Computed values

P on Si's site with added H near the interface of nitrided SiO2 on the polar faces of 4H-SiC, 5.8 Å into 4H-SiC from interface 1, Si face (0001) of 4H-SiC against nitrided SiO2 by r²SCAN (remark: one site in one model; a metastable level in HSE06; the passivant doesn't stay bonded at the defect; the same calculation in HSE06 missed its lab check) -> transition level above valence band of 4H-SiC (+2/+1) 1.12 eV